Crystal & Symmetry & Method & Result & lab value \\
\hline
Na$_{3}$PuV$_{2}$Se$_{6}$ & C2/m & r2SCAN shifted to the HSE06 gap & RI (long-wavelength limit) 3.42; high-frequency dielectric constant ε$_{∞}$ 11.7; double refraction at long wavelengths 1.280; optical birefringence at 589 nm 1.837; threshold energy for direct absorption of 1 per micrometer 1.10 eV; calculated onset–gap separation (E$_{onset}$ − E$_{gap}$) 0.08 eV & - \\
Ba$_{2}$CaV$_{2}$O$_{8}$ & R-3m & r2SCAN shifted to the HSE06 gap & RI (long-wavelength limit) 1.96; high-frequency dielectric constant ε$_{∞}$ 3.85; index of refraction at 589 nm 2.00; double refraction at long wavelengths 0.040; optical birefringence at 589 nm 0.042; Abbe coefficient 33 & - \\
Rb$_{4}$At$_{3}$Br & Cmmm & r2SCAN+rVV10 shifted to the HSE06 gap & RI (long-wavelength limit) 1.75; high-frequency dielectric constant ε$_{∞}$ 3.05; index of refraction at 589 nm 1.79; double refraction at long wavelengths 0.002; optical birefringence at 589 nm 0.002; Abbe coefficient 22 & - \\
BiCuSe$_{2}$ & Pnma & r2SCAN shifted to the HSE06 gap with spin–orbit coupling & RI (long-wavelength limit) 4.03; high-frequency dielectric constant ε$_{∞}$ 16.2; index of refraction at 589 nm 4.04; double refraction at long wavelengths 0.280; optical birefringence at 589 nm 0.036; threshold energy for direct absorption of 1 per micrometer 0.98 eV & - \\
KY$_{2}$AgS$_{4}$ & Cmcm & r2SCAN shifted to the HSE06 gap & RI (long-wavelength limit) 2.34; high-frequency dielectric constant ε$_{∞}$ 5.46; index of refraction at 589 nm 2.48; double refraction at long wavelengths 0.081; optical birefringence at 589 nm 0.099; threshold energy for direct absorption of 1 per micrometer 2.69 eV & - \\
Pb$_{2}$GeI$_{6}$ & R-3m & r2SCAN shifted to the HSE06 gap with spin–orbit coupling & RI (long-wavelength limit) 2.64; high-frequency dielectric constant ε$_{∞}$ 6.99; index of refraction at 589 nm 3.02; double refraction at long wavelengths 0.086; optical birefringence at 589 nm 0.208; threshold energy for direct absorption of 1 per micrometer 2.25 eV & - \\
Tl$_{3}$Mg$_{2}$CoF$_{9}$ & P-3m1 & r2SCAN+U shifted to the HSE06 gap & RI (long-wavelength limit) 1.76; high-frequency dielectric constant ε$_{∞}$ 3.11; index of refraction at 589 nm 1.79; double refraction at long wavelengths 0.000; optical birefringence at 589 nm 0.000; Abbe coefficient 39 & - \\
Ra$_{2}$PtThO$_{6}$ & Fm-3m & r2SCAN shifted to the HSE06 gap & RI (long-wavelength limit) 2.18; high-frequency dielectric constant ε$_{∞}$ 4.76; index of refraction at 589 nm 2.24; Abbe coefficient 29; threshold energy for direct absorption of 1 per micrometer 4.71 eV; calculated onset–gap separation (E$_{onset}$ − E$_{gap}$) 0.79 eV & - \\
BiNiNpO$_{6}$ & P-31c & r2SCAN+U shifted to the HSE06 gap & RI (long-wavelength limit) 2.47; high-frequency dielectric constant ε$_{∞}$ 6.09; index of refraction at 589 nm 2.66; double refraction at long wavelengths 0.035; optical birefringence at 589 nm 0.084; threshold energy for direct absorption of 1 per micrometer 1.87 eV & - \\
NaTl2F3 & Immm & r2SCAN+rVV10 shifted to the HSE06 gap & RI (long-wavelength limit) 2.07; high-frequency dielectric constant ε$_{∞}$ 4.30; index of refraction at 589 nm 2.25; double refraction at long wavelengths 0.290; optical birefringence at 589 nm 0.530; threshold energy for direct absorption of 1 per micrometer 2.54 eV & - \\
Tl$_{4}$ThSe$_{4}$ & C2/m & r2SCAN+rVV10 shifted to the HSE06 gap & RI (long-wavelength limit) 3.00; high-frequency dielectric constant ε$_{∞}$ 9.00; index of refraction at 589 nm 3.56; double refraction at long wavelengths 0.055; optical birefringence at 589 nm 0.303; threshold energy for direct absorption of 1 per micrometer 2.07 eV & - \\
RbTlUO$_{4}$ & I4mm & r2SCAN shifted to the HSE06 gap with spin–orbit coupling & RI (long-wavelength limit) 2.00; high-frequency dielectric constant ε$_{∞}$ 3.98; index of refraction at 589 nm 2.05; double refraction at long wavelengths 0.029; optical birefringence at 589 nm 0.016; Abbe coefficient 25 & - \\
Bi3OBr7 & P3m1 & r2SCAN shifted to the HSE06 gap with spin–orbit coupling & RI (long-wavelength limit) 2.41; high-frequency dielectric constant ε$_{∞}$ 5.82; index of refraction at 589 nm 2.70; double refraction at long wavelengths 0.108; optical birefringence at 589 nm 0.174; threshold energy for direct absorption of 1 per micrometer 2.47 eV & - \\
MgGa$_{2}$S$_{4}$ & C2/c & r2SCAN shifted to the HSE06 gap & RI (long-wavelength limit) 2.28; high-frequency dielectric constant ε$_{∞}$ 5.21; index of refraction at 589 nm 2.38; double refraction at long wavelengths 0.056; optical birefringence at 589 nm 0.065; Abbe coefficient 18 & - \\
Tl$_{2}$Fe(CO$_{3}$)$_{2}$ & C2/m & r2SCAN+U+rVV10 shifted to the HSE06 gap & RI (long-wavelength limit) 2.05; high-frequency dielectric constant ε$_{∞}$ 4.20; index of refraction at 589 nm 2.12; double refraction at long wavelengths 0.234; optical birefringence at 589 nm 0.265; Abbe coefficient 19 & - \\
Bi2Se3 & C2/m & r2SCAN+rVV10 shifted to the HSE06 gap & RI (long-wavelength limit) 3.87; high-frequency dielectric constant ε$_{∞}$ 15.0; index of refraction at 589 nm 4.85; double refraction at long wavelengths 0.375; optical birefringence at 589 nm 1.247; threshold energy for direct absorption of 1 per micrometer 1.29 eV & Bi2Se3 (R-3m): electronic permittivity 29 (in the basal plane) \\
CaCuCrTe$_{3}$ & P2$_{1}$/m & r2SCAN+rVV10 shifted to the HSE06 gap & RI (long-wavelength limit) 3.48; high-frequency dielectric constant ε$_{∞}$ 12.1; index of refraction at 589 nm 3.49; double refraction at long wavelengths 0.234; optical birefringence at 589 nm 0.770; threshold energy for direct absorption of 1 per micrometer 0.90 eV & - \\
Mo$_{2}$Te$_{3}$S & P3m1 & r2SCAN+rVV10 shifted to the HSE06 gap & RI (long-wavelength limit) 3.91; high-frequency dielectric constant ε$_{∞}$ 15.3; index of refraction at 589 nm 5.24; double refraction at long wavelengths 0.834; optical birefringence at 589 nm 1.729; threshold energy for direct absorption of 1 per micrometer 1.48 eV & - \\
K$_{2}$BiHCl$_{6}$ & P1 & r2SCAN+rVV10 shifted to the HSE06 gap & RI (long-wavelength limit) 1.79; high-frequency dielectric constant ε$_{∞}$ 3.19; index of refraction at 589 nm 1.83; double refraction at long wavelengths 0.069; optical birefringence at 589 nm 0.075; Abbe coefficient 25 & - \\
CsTlO & C2/m & r2SCAN+rVV10 shifted to the HSE06 gap & RI (long-wavelength limit) 2.21; high-frequency dielectric constant ε$_{∞}$ 4.87; index of refraction at 589 nm 2.38; double refraction at long wavelengths 0.055; optical birefringence at 589 nm 0.066; threshold energy for direct absorption of 1 per micrometer 2.66 eV & - \\
Ce$_{2}$SiO$_{4}$Se & Pbcm & r2SCAN+U shifted to the HSE06 gap & RI (long-wavelength limit) 2.08; high-frequency dielectric constant ε$_{∞}$ 4.33; index of refraction at 589 nm 2.13; double refraction at long wavelengths 0.050; optical birefringence at 589 nm 0.048; Abbe coefficient 28 & - \\
Sr$_{3}$CePu$_{2}$N$_{6}$ & C2/m & r2SCAN shifted to the HSE06 gap & RI (long-wavelength limit) 2.91; high-frequency dielectric constant ε$_{∞}$ 8.44; index of refraction at 589 nm 3.30; double refraction at long wavelengths 0.232; optical birefringence at 589 nm 1.184; threshold energy for direct absorption of 1 per micrometer 1.35 eV & - \\
Tl$_{3}$I$_{2}$Cl & C2/c & r2SCAN+rVV10 shifted to the HSE06 gap & RI (long-wavelength limit) 2.32; high-frequency dielectric constant ε$_{∞}$ 5.39; index of refraction at 589 nm 2.49; double refraction at long wavelengths 0.011; optical birefringence at 589 nm 0.017; threshold energy for direct absorption of 1 per micrometer 2.78 eV & - \\
Pb$_{3}$Te$_{2}$I$_{2}$ & C2/m & r2SCAN shifted to the HSE06 gap with spin–orbit coupling & RI (long-wavelength limit) 3.72; high-frequency dielectric constant ε$_{∞}$ 13.9; index of refraction at 589 nm 4.44; double refraction at long wavelengths 0.843; optical birefringence at 589 nm 0.480; threshold energy for direct absorption of 1 per micrometer 0.86 eV & - \\
CdZnO2 & P21 & r2SCAN shifted to the HSE06 gap & RI (long-wavelength limit) 2.22; high-frequency dielectric constant ε$_{∞}$ 4.94; index of refraction at 589 nm 2.32; double refraction at long wavelengths 0.043; optical birefringence at 589 nm 0.068; threshold energy for direct absorption of 1 per micrometer 1.51 eV & - \\
Ba$_{2}$SrY$_{2}$Cu$_{2}$PtO$_{10}$ & C2/m & r2SCAN shifted to the HSE06 gap & RI (long-wavelength limit) 2.03; high-frequency dielectric constant ε$_{∞}$ 4.13; index of refraction at 589 nm 2.08; double refraction at long wavelengths 0.106; optical birefringence at 589 nm 0.126; Abbe coefficient 30 & - \\
AgSeH & Ama2 & r2SCAN shifted to the HSE06 gap & RI (long-wavelength limit) 2.41; high-frequency dielectric constant ε$_{∞}$ 5.82; index of refraction at 589 nm 2.59; double refraction at long wavelengths 0.070; optical birefringence at 589 nm 0.298; threshold energy for direct absorption of 1 per micrometer 1.33 eV & - \\
BaSr2PbBr8 & Pmmm & r2SCAN shifted to the HSE06 gap with spin–orbit coupling & RI (long-wavelength limit) 1.94; high-frequency dielectric constant ε$_{∞}$ 3.76; index of refraction at 589 nm 2.01; double refraction at long wavelengths 0.009; optical birefringence at 589 nm 0.011; Abbe coefficient 18 & - \\
BaPdThSe$_{3}$ & Cmcm & r2SCAN+rVV10 shifted to the HSE06 gap & RI (long-wavelength limit) 2.84; high-frequency dielectric constant ε$_{∞}$ 8.08; index of refraction at 589 nm 3.28; double refraction at long wavelengths 0.185; optical birefringence at 589 nm 0.141; threshold energy for direct absorption of 1 per micrometer 1.85 eV & - \\
CaSiO$_{3}$ & P2$_{1}$/c & r2SCAN shifted to the HSE06 gap & RI (long-wavelength limit) 1.67; high-frequency dielectric constant ε$_{∞}$ 2.79; index of refraction at 589 nm 1.68; double refraction at long wavelengths 0.012; optical birefringence at 589 nm 0.012; Abbe coefficient 67 & CaSiO3 (wollastonite, P-1): size of the birefringence 0.0135 (single crystal, average value for the natural mineral); CaSiO3 (wollastonite, triclinic, P-1): refractive index 1.63 (at 589 nm, mean index) \\
K$_{3}$NpSb$_{2}$Se$_{6}$ & C2/m & r2SCAN+rVV10 shifted to the HSE06 gap & RI (long-wavelength limit) 2.73; high-frequency dielectric constant ε$_{∞}$ 7.46; index of refraction at 589 nm 3.06; double refraction at long wavelengths 0.275; optical birefringence at 589 nm 0.431; threshold energy for direct absorption of 1 per micrometer 2.37 eV & - \\
SrCa$_{4}$Te$_{5}$ & I4/mmm & r2SCAN+rVV10 shifted to the HSE06 gap & RI (long-wavelength limit) 2.41; high-frequency dielectric constant ε$_{∞}$ 5.82; index of refraction at 589 nm 2.59; double refraction at long wavelengths 0.001; optical birefringence at 589 nm 0.002; threshold energy for direct absorption of 1 per micrometer 3.31 eV & - \\